Computed values

compound & space group & theory & result \\
\hline
AgPt3Ca2Ge4 & #115 & r²SCAN & average Bader charge of Ca 1.45 e; average Bader charge of Pt -1.20 e; average Bader charge of Ag -0.22 e; average Bader charge of Ge 0.23 e \\
La8P3OSe4 & #166 & r2SCAN+rVV10 & average Bader charge of La 1.60 e; average Bader charge of P -1.88 e; average Bader charge of O -1.49 e; average Bader charge of Se -1.42 e \\
HgNaK2Cl5 & #36 & r2SCAN+rVV10 & average Bader charge of K 0.86 e; average Bader charge of Na 0.87 e; average Bader charge of Hg 0.95 e; average Bader charge of Cl -0.71 e \\
GaPtCr & #8 & r²SCAN & average Bader charge of Cr 0.72 e; average Bader charge of Pt -1.15 e; average Bader charge of Ga 0.43 e \\
Hf2TiSe4 & C2/m & r²SCAN & average Bader charge of Hf 1.80 e; average Bader charge of Ti 1.38 e; average Bader charge of Se -1.24 e \\
Bi2OSe2 & #36 & r2SCAN+rVV10 & average Bader charge of Bi 1.44 e; average Bader charge of O -1.22 e; average Bader charge of Se -0.83 e \\
Sn2Zn2Ba3 & #12 & r²SCAN & average Bader charge of Ba 1.19 e; average Bader charge of Zn -0.51 e; average Bader charge of Sn -1.28 e \\
AlMg6Sr2 & #12 & r²SCAN & average Bader charge of Sr 1.23 e; average Bader charge of Mg 0.04 e; average Bader charge of Al -2.73 e \\
AlNi2Ca & #59 & r²SCAN & average Bader charge of Ca 1.38 e; average Bader charge of Ni -1.42 e; average Bader charge of Al 1.46 e \\
InBr2 & #52 & r2SCAN+rVV10 & average Bader charge of In 1.11 e; average Bader charge of Br -0.56 e \\
Mn2ScYSi2C & #8 & r²SCAN & average Bader charge of Y 1.71 e; average Bader charge of Sc 1.64 e; average Bader charge of Mn 0.32 e; average Bader charge of Si -1.11 e; average Bader charge of C -1.75 e \\
Pt3Pd2W & #10 & r²SCAN & average Bader charge of W 1.17 e; average Bader charge of Pd 0.02 e; average Bader charge of Pt -0.40 e \\